According to r²SCAN, Pb3SiGe4 in No. 38 has a formation energy per atom of 0.3 eV/atom.

At the r²SCAN+SOC level, Hg4SSe3 in No. 8 shows a formation energy per atom of -0.3 eV/atom.

According to r²SCAN, TaRuCoZn in No. 216 (remark: without LO-TO splitting) has a maximum zone-center phonon frequency (no LO-TO splitting) of 244 1/cm.

According to AM05, MnFe2Si in No. 225 has a computed bandgap of 0.0 eV.